Q: What does r²SCAN+rVV10 give for ZrO$_{2}$:Ce (Pca2₁, Ce on 12.5% of cation sites) ((001) film at +2% biaxial strain, one quasi-random Zr28Ce4O64 cell, single domain, axis 1 the long one and 3 along the polarization as counted from fluorite)?
A: The clamped-ion piezoelectric constant e33 is 0.60 C/m², the internal-strain part of the piezoelectric constant e33 is -3.10 C/m² and the clamped-ion elastic constant C33 is 392 GPa.

Task: estimate the HSE06 on r²SCAN geometries result for an O atom (bonded to 2 Ga and 1 Zn; 2.28 Å from the defect) at an O vacancy (charge +2; the missing O was bonded to 1 In, 1 Ga and 1 Zn; nearest metals Ga at 1.7 Å, Zn at 2.4 Å, In at 2.9 Å, Zn at 3.1 Å and In at 3.6 Å) in amorphous InGaZnO4 (cooled at 270 K/ps) (remark: such values missed their lab check; a learned potential made the glass; the structure isn't a minimum in HSE06).
Answer: quadrupole coupling C_Q of ¹⁷O -6.51 MHz

Q: What does HISS give for V_O–N complex near the a-Al$_{2}$O$_{3}$/a-InGaZn$_{4}$O$_{7}$ interface (5.2 Å into the amorphous Al2O3 from interface 1) (remark: one site in one model; a nearby site is lower; a lower state of another sort isn't counted; includes a wider rearrangement of the stack; a lower structure may be missing; not checked against measurements)?
A: The binding energy (positive if bound) relative to a free N atom (Fermi level at the VBM of amorphous InGaZn4O7) is -0.16 eV, the binding energy (positive if bound) relative to a free N atom (Fermi level at mid-gap of amorphous InGaZn4O7) is 1.53 eV and the binding energy (positive if bound) relative to a free N atom (Fermi level at the CBM of amorphous InGaZn4O7) is 4.75 eV.

Q: What does HSE06 give for Ca and Hf co-doped wurtzite AlN (8.33% and 8.33% of cation sites, respectively) (stress-free, one quasi-random Al40Ca4Hf4N48 cell) (remark: the same calculation in r2SCAN+rVV10 missed its lab check)?
A: The electromechanical coupling kt² is 9.9 %.

Task: estimate the transition-state theory on HSE06-D3(BJ)//r²SCAN+rVV10 result for the etch step H2O2(g) → OH (on its neighbour Si) + OH (on the site's own Si), with the surface's Si-Si (the named bond) parted, which frees SiF3(OH) (the first reaction of H2O2 near the Si-Si back bond of (*Si)SiF3; once the site has reacted with 2 HF) on (111) surface of silicon with one H atop every top-layer Si atom (1.15 nm² cell) (remark: r2SCAN+rVV10 missed its lab check on barriers; another bond may react more easily).
Answer: log10 of the rate of crossing the barrier in s⁻¹ (from the gas at 1 Torr, per free site, 25 °C) -13.4, log10 of the rate of crossing the barrier in s⁻¹ (from the gas at 1 Torr, per free site, 250 °C) -6.8, log10 of the rate of crossing the barrier in s⁻¹ (from the gas at 1 Torr, per free site, 600 °C) -3.1, log10 of the rate constant of crossing the barrier in s⁻¹ (from the adsorbed state, 25 °C) -6.3 and log10 of the rate constant of crossing the barrier in s⁻¹ (from the adsorbed state, 250 °C) 1.5

Task: estimate the ωB97M-V/SMD//B3LYP-D4 result for the aqueous Ge(OH)$_{3}$-OGe(OH)$_{3}$ + HF reaction (Ge–O cleavage, GeO$_{2}$ cluster model) (3 further explicit waters, etchant at 1 mol/L, associative path) (remark: this method missed its lab check; the change with temperature is unreliable).
Answer: Gibbs energy barrier at 80 °C (largest rise from the reactants or any minimum reached first) 44.9 kJ/mol and log10 of the Eyring rate per bond in s⁻¹ (80 °C, 1 mol/L of etchant) 6.2

Task: estimate the PBEsol result for interstitial O in a stack of amorphous ZrO2 between Pt(111) electrodes (1.1 Å from the electrode's outer plane at interface 1, 9.9×10¹³ per cm²) (remark: one site in one model; not checked against measurements).
Answer: formation energy at the electrode's Fermi level (against O2 molecules) -1.58 eV

Q: What does HSE06 on r²SCAN+rVV10 geometries give for Ga-substituted polar orthorhombic Hf$_{0.5}$Zr$_{0.5}$O$_{2}$ with Ga on 6.25% of cation sites and 1.56% of the O sites vacant to compensate it ((111) film at +1% biaxial strain, one quasi-random Hf15Zr15Ga2O63 cell, uniform polarization reversal with oxygen crossing the cation planes, through Pbcm) (remark: not checked against measurements)?
A: The switching barrier is 178.4 meV per formula unit.

Q: What does rev-vdW-DF2 give for the reaction Al(hfac)(CH3)2* → Al(hfac)(CH3)* + CH3* on Cu(111) (hfac: hexafluoroacetylacetonate) (remark: this method puts whole depositions too far uphill)?
A: The reaction energy (each species adsorbed separately) is -0.15 eV.

Task: estimate the ωB97M-V/SMD//B3LYP-D4 result for the first intermediate in the aqueous cleavage of the Si-O bond of Si(OH)3-OAl(OH)3⁻ (a cluster model of a silicate of Al) by OH⁻ (3 further explicit waters, etchant at 1 mol/L, associative path; at this point: adduct) (remark: continuum solvation is poor at so high a charge).
Answer: Si-O Wiberg bond order (bond to the leaving group) 0.74, intrinsic atomic orbital charge on the central Si 1.85 e and intrinsic atomic orbital charge on the leaving O -1.08 e

Task: estimate the HISS result for interstitial oxygen close to the interface between Al$_{2}$O$_{3}$ and GaN(0001) (3.1 Å into the amorphous Al2O3 from interface 1, the Ga face, (0001), of GaN against Al2O3, bonded to 2 Al + 1 O at charge 0, bonded to 3 Al at charge -2) (remark: one site in one model; a metastable level in HSE06; the same calculation in HSE06 missed its lab check).
Answer: transition level above valence band of GaN (0/-1) 1.79 eV and transition level above valence band of GaN (-1/-2) 1.01 eV

Q: What does RPBE//rev-vdW-DF2 give for surface-bound Ta(CO) on silicon-terminated TaSi$_{2}$(10$\bar{1}$2) (remark: the same calculation in rev-vdW-DF2 missed its lab check; the surface itself rearranges)?
A: The formation energy (against Ta(s), CH4(g), H2O(g) and H2(g)) is 1.80 eV.